HISS predicts that the (010) surface of WYO4 [C2/c] (5.5-Å-thick slab) (remark: doubtful: the cell's symmetry or starting geometry may have kept it from a lower structure) has an electronic DOS in a window of about ±0.2 eV centered on the Fermi energy of 0.309 states/eV per atom.